First-principles data

Measurements on Cu3Sn (phase not stated) find a band gap of 0 eV (a metal, no gap). Within r²SCAN, gamma-Cu3Sn (space group Fm-3m) is found to have a theoretical fundamental gap including spin–orbit effects of 0.00 eV.
K3PtP2 (space group C2/c) was studied in r²SCAN+rVV10, where its theoretical fundamental gap including spin–orbit effects equals 0.00 eV.
Within HSE06, Y6BiAs2P3 (space group C2/m) is found to have a theoretical fundamental gap including spin–orbit effects of 0.00 eV.
YSc2Sb (space group Cmcm) was studied in r²SCAN+rVV10, where its theoretical fundamental gap including spin–orbit effects equals 0.00 eV.